DFT results

| Crystal | Space group | Theory | Remark | Ba₂CaMoO₆–Sr₂CaMoO₆ mixing energy (Fm3̄m endmembers as reference) [meV/atom] |
|---|---|---|---|---|
| BaSrCaMoO₆ | F4̄3m | RPBE | doubtful: it includes the strain energy of another functional's geometry | 3.048 |